With PBEsol, we obtain for the band of the O-H stretch of weakly hydrogen-bonded OH bonded to Si (the higher in wavenumber of 2 such; one mode per cell) at the reacting site after the step O-SiMe3* + BCl3 → O-BCl2* + SiMe3Cl (earlier: SiMe3(NMe2) binds at O-H and loses NMe2 as HNMe2) on (101) surface of α-cristobalite SiO2 with 4.9 Q³ silanols/nm² (1.6 nm² surface cell) (remark: not checked against measurements; the product may have lower forms; rough, from few k-points) an infrared intensity (per cell, summed over both in-plane directions) of 160 km/mol.